Calculated properties

CoGe₇ (No. 166)
functional: r2SCAN meta-GGA
ΔE_f: 0.06 eV/atom

Hf₆Ge (No. 57)
functional: r2SCAN meta-GGA
ρ: 12.55 g cm⁻³
E_hull (compound itself excluded from the hull): 150 meV atom⁻¹
cohesive energy: 6.17 eV/atom
N(E_F): 0.75 per eV per atom

KBa₅Hf₄OsTcO₁₈ (No. 10)
functional: r2SCAN meta-GGA
ρ: 8.01 g cm⁻³

Ga₂C (No. 5)
functional: r²SCAN+rVV10
net magnetization: 0.00 μB/atom

AlBO3 (C2/c)
functional: AFQMC on cohesion (with the RPA's size correction)
AFQMC cohesive energy: 6.53 eV/atom
ratio of the correlation contribution to the total cohesive energy: 28 %

La₂CuMnO₅ (No. 187)
functional: r²SCAN+U
mean atomic volume: 16.0 Å³ per atom

K₂CuCl₄ (No. 136)
functional: r²SCAN+U
modulus of rigidity (G): 5 GPa
Young's modulus of elasticity: 13 GPa

(104)-oriented MnCo₂B surface (No. 38)
functional: r2SCAN meta-GGA
specific surface energy: 2.17 J/m^2

Co₂ZrSe₃ (No. 166)
functional: r²SCAN+rVV10
ΔE_f: -0.66 eV/atom

SrLa2Al2VO9 (I4/mmm)
functional: HSE06 hybrid DFT
remark: the magnetic order is undecided
max. atomic moment: 0.79 μ_B
μ_0M: 0.07 T
energy of the lowest non-ferromagnetic order relative to the ferromagnetic state: 0.0 meV per magnetic atom

CrRhSn₂ (No. 38)
functional: r2SCAN meta-GGA
max. atomic moment: 3.18 μ_B
μ_0M: 0.03 T
modulus of the electron spin polarization P(E_F): 4 %

(11-20)-oriented Fe₅Co₄Sn surface (No. 166)
functional: r2SCAN meta-GGA
specific surface energy: 2.24 J/m^2

Ti17CrAl6 (Amm2)
functional: r2SCAN meta-GGA
max. atomic moment: 3.12 μ_B
μ_0M: 0.00 T
modulus of the electron spin polarization P(E_F): 0.00 %
energy of the lowest non-ferromagnetic order relative to the ferromagnetic state: -71 meV per magnetic atom

Mg₃Co₉Si₁₆O₃₉(CN)F₉ (No. 1)
functional: r²SCAN+U
remark: the magnetic order is undecided
max. atomic moment: 2.64 μ_B
μ_0M: 0.27 T
energy of the lowest non-ferromagnetic order relative to the ferromagnetic state: 0.0 meV per magnetic atom

Co₂PtCu₂ (No. 65)
functional: r2SCAN meta-GGA
magnetovolume expansion: 3.20 %
magnetic deformation parameter (Σ_M): 0.63 %

U₂IrZn₃ (No. 194)
functional: r2SCAN meta-GGA
ΔE_f: -0.36 eV/atom

TiMnFeAl (No. 216)
functional: r2SCAN meta-GGA
modulus of rigidity (G): 68 GPa
Young's modulus of elasticity: 170 GPa

GaCr2VN2 (Cmcm)
functional: r2SCAN meta-GGA
max. atomic moment: 2.19 μ_B
μ_0M: 0.00 T
modulus of the electron spin polarization P(E_F): 0.00 %

Ti₃Sn (No. 63)
functional: r2SCAN meta-GGA
max. atomic moment: 0.95 μ_B
μ_0M: 0.00 T
modulus of the electron spin polarization P(E_F): 0.00 %
energy of the lowest non-ferromagnetic order relative to the ferromagnetic state: -89 meV per magnetic atom

La₂V₂Ge₃ (No. 63)
functional: r2SCAN meta-GGA
max. atomic moment: 1.43 μ_B
μ_0M: 0.00 T
modulus of the electron spin polarization P(E_F): 0.00 %

KAg₂F₆ (No. 83)
functional: r2SCAN meta-GGA
mean atomic volume: 16.7 Å³ per atom

TiTa₂O₆ (No. 12)
functional: r²SCAN+U
bulk elastic modulus: 237 GPa

Sr₃AlWN₅ (No. 63)
functional: r2SCAN meta-GGA
calculated minimum direct energy gap: 1.09 eV

(100)-oriented BaLu₂S₄ surface (No. 62)
functional: r2SCAN meta-GGA
ionisation energy: 4.63 eV